Calculated properties

Calculations on GaAs (F-43m) with Mn on 3.12% of the Ga sites (6.9×10²⁰ cm⁻³) (periodic array of neutral dopants, at the undoped r2SCAN lattice, site symmetry -43m, no spin-orbit coupling) with r2SCAN (remark: not checked against measurements) yield a L-valley energy relative to the conduction band minimum in the undoped host of 0.409 eV and a doping-induced shift of the L valley relative to the conduction band edge of -0.002 eV.

With LAK on r2SCAN geometries, we obtain for F-43m GaSb containing 5.5×10²⁰ cm⁻³ of Be_Ga defects (3.12% of Ga sites) (periodic array of neutral dopants, at the undoped r2SCAN+rVV10 lattice, no spin-orbit coupling) (remark: not checked against measurements) a L-valley energy relative to the conduction band minimum in the undoped host of 0.126 eV, a doping-induced shift of the L valley relative to the conduction band edge of -0.030 eV, a height of the valley at 0.81 of the Γ-to-X distance above the bottom of the conduction band in the pure host of 0.455 eV and a Δ-valley shift with respect to the CB edge due to doping (valley at 0.81 of Γ→X) of -0.037 eV.

With HSE06 on r2SCAN geometries, we obtain for F-43m GaP with [Zn_Ga] = 1.5×10²¹ cm⁻³ (6.25% of Ga sites) (periodic array of neutral dopants, at the undoped r2SCAN lattice, no spin-orbit coupling) (remark: not checked against measurements) a L-valley energy relative to the conduction band minimum in the undoped host of 0.238 eV, a doping-induced shift of the L valley relative to the conduction band edge of -0.012 eV, an energy of the Γ valley above the CBM (undoped) of 0.505 eV and a doping-induced shift of the Γ valley relative to the conduction band edge of -0.005 eV.

Calculations on F-43m SiGe containing 7.3×10²⁰ cm⁻³ of Mn_Si defects (3.12% of Si sites) (ordered alloy, periodic array of neutral dopants, at the undoped r2SCAN lattice, no spin-orbit coupling) with r2SCAN (remark: not checked against measurements; its carriers are neither clearly free nor bound) yield a L-valley energy relative to the conduction band minimum in the undoped host of 0.421 eV and a doping-induced shift of the L valley relative to the conduction band edge of 0.026 eV.